optB86b-vdW on r2SCAN geometries predicts that a Be dopant on a Ti site (BeTi) in TiSi₂ (#70) (Δμ_i ≤ 0 and vacancy E_f ≥ 0 as the only bounds on the rich limits, no limits from other compounds) (remark: not checked against measurements) has a solution energy (Ti-rich, Be from bulk Be) of 3.77 eV and a solution energy (Si-rich, Be from bulk Be) of 2.11 eV. r2SCAN+rVV10 predicts that the reaction Sn* + 4 F* + iPrOH(g) → Sn vacancy + SnF3(OiPr)(g) + HF(g) at a top Sn atom (originally bonded to 5 O and 1 F) on fluorinated rutile SnO₂(110) surface with F coverage of 9.3 nm⁻² (surface unit cell of 1.29 nm²) (remark: this method missed its lab check on which materials etch; sensitive to the slab's thickness) has an overall reaction energy per atom removed of 6.06 eV.